DFT results

Formula	Space group	Theory	Result
ordered SrRu$_2$SiAs$_{0.5}$P$_{0.5}$	Amm2, No. 38	r²SCAN	density 6.697 g/cm³; mean distance to the nearest neighbour 2.523 Å; lattice constant a 5.913 Å; lattice constant b 5.911 Å; lattice constant c 10.52 Å; mean distance from P to its 4 nearest neighbours 2.308 Å
Ru$_2$RhAl	P2/m, No. 10	r²SCAN	density 10.10 g/cm³; mean distance to the nearest neighbour 2.641 Å; lattice constant a 4.523 Å; lattice constant b 2.730 Å; lattice constant c 4.614 Å; β of the conventional cell 106.7 °
TaPd$_2$Ga	P4/mmm, No. 123	r²SCAN	density 12.65 g/cm³; mean distance to the nearest neighbour 2.685 Å; lattice constant a 2.890 Å; lattice constant c 7.284 Å; mean distance from the Ga site to its 12 nearest neighbours 2.717 Å
LuScCS	R3m	r²SCAN	density 6.730 g/cm³; mean distance to the nearest neighbour 2.456 Å; lattice constant a 3.529 Å; lattice constant c 18.12 Å; mean distance from the Lu site to its 6 nearest neighbours 2.572 Å